compound  space group  case  theory  remark  result
an extra Ru atom in amorphous TeO2  -  charge -1, mean over cells' lowest sites  DFT (r2SCAN)  a learned potential made the glass  q_Bader(Ru) 1.14 e; spin moment of the whole cell (N↑ − N↓) 1 μB
Ru_i in amorphous As₂Se₃  -  charge +3 e, most stable site in each amorphous cell, cell-averaged  DFT (r2SCAN)  a learned potential made the glass; charge or spin leaves the guest in some cells; the guest binds to a flaw of the glass in some cells  q_Bader(Ru) 0.36 e; spin moment of the whole cell (N↑ − N↓) 1 μB
single Ru atom inserted into an amorphous SiCN:H network with 21 at.% H  -  charge 0 e, most stable site in each amorphous cell, cell-averaged  DFT (r2SCAN)  the glass is a bond-switching model; charge or spin leaves the guest in some cells; an electronic state is unsure; the guest binds to a flaw of the glass in some cells  q_Bader(Ru) -0.04 e
bare Ru(0001) surface  -  surface Ru atom (bonded to 9 Ru, and to 2 C of the adsorbate; level with the adsorbate-free surface's top heavy atom; one of 3 alike) beside intact adsorbed NiCp2, surface concentration Γ = 0.99 nm⁻²  r²SCAN on r²SCAN+rVV10 geometries  partly dissociated, with a bond stretched by over 18%  Q_Bader of Ru (ground state) 0.10 e; q_Bader(Ru) with the core hole (hole charge included) -0.21 e
Ru_i in amorphous MgAl₂O₄  -  charge 0 e, most stable site in each amorphous cell, cell-averaged  DFT (r2SCAN)  a learned potential made the glass  q_Bader(Ru) -0.27 e; spin moment of the whole cell (N↑ − N↓) 0.0 μB
SiTi  Pnma  Ru diffusing by the vacancy mechanism, replacing titanium, paired with a titanium vacancy, with b < c < a  DFT (r2SCAN)  -  net Bader charge of the Ru atom in the transition state -0.59 e; local magnetic moment on Ru in the transition state 0 μB; relaxation volume at the saddle point 0.1 Å³; closest Ru-Si contact in the saddle-point configuration 2.49 Å; closest Ru-Ti contact in the saddle-point configuration 3.19 Å